Simulation summary

According to r2SCAN, Na2 Nb1 Te5 Ti2 (0 1 1) [Pmm2, No. 25] has a surface formation energy of 0.4 J m⁻².

According to r²SCAN+rVV10, Bi1 Br1 Hg3 S3 Se1 (0001) [P63mc, No. 186] has a surface formation energy of 0.2 J m⁻².

According to r2SCAN, As1 Li4 N3 (1 2 3) [Ibca, No. 73] has a surface formation energy of 1.3 J m⁻².

At the r2SCAN level, Al1 Hf1 Li1 Pt1 (1 1 1) [F-43m, No. 216] shows a surface formation energy of 1.5 J m⁻².

At the r2SCAN level, calcium scandate (0 0 1) [Pnma, No. 62] shows a surface formation energy of 1.2 J m⁻².

According to r2SCAN, C2 Hf3 N1 (01-13) [P-3m1, No. 164] has a surface formation energy of 2.2 J m⁻².

According to r2SCAN, Ge5 Tb2 Zn3 (1 0 2) [Pm, No. 6] has a surface formation energy of 0.7 J m⁻².

At the r2SCAN level, Co7 Ni1 Si16 (3 3 1) [Fm-3m, No. 225] (spin-restricted) shows a surface formation energy of 1.9 J m⁻².

According to r2SCAN, brookite titania (1 2 1) has a surface formation energy of 1.0 J m⁻². In the lab, TiO2 (brookite, Pbca) shows a mean surface energy of 1 J/m² (calorimetry).

According to r2SCAN, the (100) surface of Cd4O3Te [P-43m] has a surface formation energy of 0.3 J m⁻².

According to r2SCAN, Fe1 N2 W1 (10-10) [P63/mmc, No. 194] has a surface formation energy of 2.6 J m⁻².

According to r²SCAN+U, Cr1 F7 O2 Tc2 (1 0 1) [C2/c, No. 15] has a surface formation energy of 0.8 J m⁻².

According to r²SCAN+rVV10, the (01-13) surface of AcMgAgBiAs [P3m1] has a surface formation energy of 0.8 J m⁻².

According to r2SCAN, the (111) surface of Cd3NiCr8S16 [Cc] (remark: may be polar) has a surface formation energy of 1.0 J m⁻².

At the r²SCAN+rVV10 level, Cd1 Cs2 I6 Sr1 (1 0 1) [P21/c, No. 14] shows a surface formation energy of 0.2 J m⁻².

At the r²SCAN+D4 level, the (110) surface of LiCdBi [F-43m] shows a surface formation energy of 0.4 J m⁻².

At the r2SCAN level, Pt1 Sc1 Zn2 (0 2 1) [Pmmn, No. 59] shows a surface formation energy of 1.3 J m⁻².

At the r2SCAN level, As1 Ga2 Ni3 (3 0 1) [Pmn21, No. 31] (spin-restricted) shows a surface formation energy of 1.3 J m⁻².

According to r2SCAN, the (211) surface of Zr4MnSi [P4/mcc] has a surface formation energy of 1.8 J m⁻².

According to r2SCAN, Ir1 Mg1 O6 Pb2 (3 1 -1) [C2/m, No. 12] has a surface formation energy of 0.9 J m⁻².

According to r2SCAN, Ga2 Li4 Mn3 Te9 (0 0 1) [C2, No. 5] has a surface formation energy of 0.2 J m⁻².

According to r2SCAN, germanium(IV) nitride (1 0 0) [Fddd, No. 70] has a surface formation energy of 1.2 J m⁻².

According to r²SCAN+rVV10, the (103) surface of Be2SiSe4 [I-4] (remark: may be polar) has a surface formation energy of 0.7 J m⁻².

At the r2SCAN level, Co3 Cu5 (01-15) [R-3m, No. 166] shows a surface formation energy of 2.0 J m⁻².

At the r2SCAN level, the (01-1) surface of Rb6As2TeSe3S4 [P-1] shows a surface formation energy of 0.2 J m⁻².

According to r2SCAN, Rh1 Sb1 Y2 (1 0 2) [Pnma, No. 62] has a surface formation energy of 1.1 J m⁻².

At the r2SCAN level, cubic strontium chloride (3 3 1) shows a surface formation energy of 0.3 J m⁻².

At the r2SCAN level, Cr1 Ga1 N1 V1 (0 0 1) [Pnma, No. 62] shows a surface formation energy of 1.5 J m⁻².

At the r2SCAN level, metaboric acid (0 1 0) [Pca21, No. 29] shows a surface formation energy of 0.3 J m⁻².

At the r2SCAN level, Ba3 H11 K1 Li4 (1 0 0) [P212121, No. 19] shows a surface formation energy of 0.5 J m⁻².

At the r2SCAN level, Tc1 W4 (0 0 1) [P42/mmc, No. 131] shows a surface formation energy of 3.4 J m⁻².

According to r²SCAN+rVV10, Ga1 Ge1 In1 Te1 (1 1 0) [Pmma, No. 51] has a surface formation energy of 0.6 J m⁻².